Calculations on CsCl-type LaIn with r2SCAN yield a cell volume per atom of 31 Å³ per atom.
With PET-OMAD-S (machine-learned potential), we obtain for WMoRuPt (space group Pmmm, orthorhombic) a cell volume per atom of 15 Å³ per atom.